Simulation summary

According to r2SCAN+rVV10, the etch step (*NH)(*O)2SiF + HF(g) + NH3(g) → (*NH)(*O)SiF2 + *OH + NH3(g) (HF breaking the Si-O back bond, with NH3 as the proton's relay; NH in place of one of the site's O neighbours) on α-cristobalite SiO2(101) with 4.9 single silanols per nm² (1.63 nm² cell) (remark: a lower adsorbed state, with the proton already passed, may exist) has a ZPE contribution to E_coads of both molecules before reaction of 0.16 eV. At the r2SCAN+rVV10 level, the etch step (*Si)2(*SiH)SiF + HF(g) + NH3(g) → (*Si)2SiF2 + *SiH2 + NH3(g) (HF breaking the Si-Si dimer bond, with NH3 as the proton's relay) on Si(100)-(2×1), with one H on each dimer atom (1.18 nm² cell) shows a zero-point correction to the joint adsorption energy of both molecules before they react of 0.16 eV and a ZPE(separated products) − ZPE(separated reactants) of 0.03 eV.